Calculated properties

Crystal  Space group  System  Functional  Result
hexagonal C1 Si1  P63/mmc, no. 194  uniaxial strain ε = -1% along [11-20]  PBEsol  electronic density of states near the Fermi level (within about 0.2 eV) 0.118 states/eV per atom
rocksalt ZrN  Fm-3m, no. 225  -1% (001) biaxial strain  PBEsol  electronic density of states near the Fermi level (within about 0.2 eV) 0.323 states/eV per atom; average Fermi velocity 10.38 10⁵ m/s; strain energy per atom 5.060 meV/atom; mean in-plane stress σ_∥ (positive = tensile) -6.946 GPa
hexagonal Nb1 S4 W1  P-6m2, no. 187  using the WReS4 cell parameters  LDA  electronic density of states near the Fermi level (within about 0.2 eV) 0.415 states/eV per atom
B2 NiAl  Pm-3m, no. 221  uniaxial strain ε = +1.2% along [001]  PBE  electronic density of states near the Fermi level (within about 0.2 eV) 0.416 states/eV per atom; average Fermi velocity 6.954 10⁵ m/s; strain energy per atom 0.722 meV/atom; uniaxial stress (tension positive) 1.411 GPa
trigonal ordered Sn0.25Ge0.75  P3m1, no. 156  -  revPBE+D3(BJ)  electronic density of states near the Fermi level (within about 0.2 eV) 0.067 states/eV per atom
rhombohedral Al1 C1 Si1 Ta1  R3m, no. 160  -  MS2  electronic density of states near the Fermi level (within about 0.2 eV) 0.261 states/eV per atom; average Fermi velocity 6.459 10⁵ m/s
MoReS4  P-6m2  -  LDA  electronic density of states near the Fermi level (within about 0.2 eV) 0.611 states/eV per atom; max. atomic spin moment m_s 0.000 μB
orthorhombic Co2 In1 Ni1  Cmmm, no. 65  -  revTPSS  electronic density of states near the Fermi level (within about 0.2 eV) 1.308 states/eV per atom; average Fermi velocity 2.099 10⁵ m/s; spin polarization P close to the Fermi level -71.62 %; max. atomic spin moment m_s 1.281 μB
Y2Ti2O3S3  P-4m2  at 5 GPa  LDA  electronic density of states near the Fermi level (within about 0.2 eV) 0.622 states/eV per atom; max. atomic spin moment m_s 0.000 μB
tetragonal C1 Mo2 N1 Ti2  I-4m2, no. 119  -  PBEsol  electronic density of states near the Fermi level (within about 0.2 eV) 0.801 states/eV per atom
Zr2Pd3AlCl2  I-4m2  at 0.5 GPa  LDA  electronic density of states near the Fermi level (within about 0.2 eV) 0.554 states/eV per atom
TaSe2  -  sheet, on the lattice of VSe2  PBEsol  electronic density of states near the Fermi level (within about 0.2 eV) 0.617 states/eV per atom
tetragonal Cu3 Pt1  P4/mmm, no. 123  using the CoCu3 cell parameters  PBE  electronic density of states near the Fermi level (within about 0.2 eV) 0.421 states/eV per atom; average Fermi velocity 7.111 10⁵ m/s
hexagonal C1 N1 Ru1 W1  P-6m2, no. 187  at a pressure of 3 GPa  PBEsol  electronic density of states near the Fermi level (within about 0.2 eV) 0.643 states/eV per atom
monoclinic Ge1 Hf2 Si3 Zr2  Pm, no. 6  -  PBE  electronic density of states near the Fermi level (within about 0.2 eV) 0.264 states/eV per atom
AuCu3-type ScGa3  -  -  PBE  electronic density of states near the Fermi level (within about 0.2 eV) 0.465 states/eV per atom; average Fermi velocity 5.940 10⁵ m/s; direction-averaged Drude plasma frequency 6.941 eV; direction-averaged resistivity scaling figure of merit (ρ_0λ) 8.805 10⁻¹⁶ Ω m²